[r²SCAN] ZnO(000-1)/LaPt2 interface: interface energy = -1.24 J/m²
[r²SCAN] F-terminated diamond(110)/NbH2 interface: interface energy = -3.01 J/m²
[r²SCAN] Y3Au2 on BeTe(001): interface energy = -0.96 J/m²
[r²SCAN] AlP(110)/PdGa interface: interface energy = 1.18 J/m²